DFT results

Task: estimate the PBE result for GeHfSiO<sub>6</sub> in P2 (remark: doubtful).
Answer: hole mass (harmonic mean over directions) 2.671 m_e

Task: estimate the PBE+D3(BJ) result for an isolated sheet of WMoO<sub>4</sub> in Cm (2 layers).
Answer: hole mass (harmonic mean over directions) 0.480 m_e

Q: What does rev-vdW-DF2 give for a sheet of BAs in P63/mmc (1 layer)?
A: The hole mass (harmonic mean over directions) is 0.157 m_e.

Task: estimate the PBE+D3(BJ) result for InGaSe<sub>2</sub> in R3m.
Answer: hole mass (harmonic mean over directions) 0.117 m_e

Task: estimate the PBEsol result for Ti<sub>2</sub>ZrSnO<sub>8</sub> in I-4 (remark: doubtful).
Answer: hole mass (harmonic mean over directions) 2.832 m_e

Task: estimate the r2SCAN result for Mg<sub>3</sub>CdO<sub>4</sub> in P3m1.
Answer: hole mass (harmonic mean over directions) 1.277 m_e

Q: What does mBJ give for ScAlIn2O6 in R3 (remark: doubtful)?
A: The hole mass (harmonic mean over directions) is 3.304 m_e.

Task: estimate the PBE+rVV10L result for an isolated sheet of WSSe in R3m (3 layers).
Answer: hole mass (harmonic mean over directions) 0.900 m_e